DFT results

Formula; System; Theory; Remark; Surface-normal component of the infrared intensity per cell [km/mol]
amorphous SiO2 with 4.1 OH per nm²; "band of the N-C stretch of CH3 bonded to N (mixed with the C-C stretch of CH3 bonded to C; one mode per cell) at the reacting site after the step (O)2Hf(NEtMe)2* + H2O → (O)2Hf(NEtMe)(OH)* + HNEtMe (earlier: Hf(NEtMe)4 binds at O-H and loses NEtMe as HNEtMe, then the grafted group loses NEtMe as HNEtMe to another O-H), 1.5 nm² cell"; rev-vdW-DF2; "not checked against measurements; one small patch, and a learned potential made the glass; the product may have lower forms"; 1.2